amorphous HfO₂ surface with OH at an areal density of 6.7 nm⁻², surface Hf atom (bonded to 6 O, and to O of the adsorbate; 2.3 Å below the adsorbate-free surface's top heavy atom; one of 2 alike) beside intact adsorbed butanal, 0.84 nm⁻² coverage / r²SCAN on r²SCAN+rVV10 geometries (remark: one small patch, and a learned potential made the glass; a bond of the surface opens) / ground-state Bader charge of Hf: 2.67 e / final-state Bader charge of Hf, including the core-hole charge: 2.82 e / difference between the highest and lowest initial-state Hf 4f7/2 shifts of like atoms: 0.17 eV